| Formula | Space group | Case | Functional | Remark | Result |
|---|---|---|---|---|---|
| tetragonal Ga3Al2N2P3 | I-4m2, #119 | (100) slab, 7.2 Å thick film | HSE06 hybrid DFT | doubtful: the cells may differ in a second way, such as a distortion that only some of them made, so their differences needn't come from the stated change | calculated VBM–CBM gap 1.33 eV |
| CdMn2Br6 | - | S substituting for Br in a sheet, substituted fraction x = 1/24 | DFT (PBEsol) | - | EA 5.47 eV |
| orthorhombic CdZn4S5 | Imm2, #44 | - | Stillinger-Weber (force field) | - | Hill-averaged shear modulus G_H 26.98 GPa; modulus of elasticity (Hill average) 72.38 GPa; ν_H 0.341; longitudinal sound speed in the polycrystalline material 5.118 km/s; v_t (polycrystal) 2.512 km/s; Debye temperature Θ_D from the average sound velocity 305.6 K |
| tetragonal Th2NBiO | I-4m2, #119 | - | DFT (PBEsol) | - | Debye temperature Θ_D from the average sound velocity 250.1 K |
| monoclinic LaY5As6 | C2/m, #12 | neutral Y vacancy defect (site 2 of 3), 36-atom supercell, referenced to the pure elements | r2SCAN meta-GGA | - | defect formation energy 7.01 eV |
| monoclinic HfZrTi4N6 | Cm, #8 | - | WC | - | calculated VBM–CBM gap 0.00 eV |
| trigonal InAl2PSb2 | P3m1, #156 | (11-20) slab, 4.3 Å thick film | r2SCAN meta-GGA | - | IP 5.53 eV |
| rhombohedral GaAl4P2As3 | R3m, #160 | neutral P on the As site (site 2 of 3), 70-atom supercell, referenced to the pure elements | r2SCAN+D4 | - | defect formation energy -0.26 eV |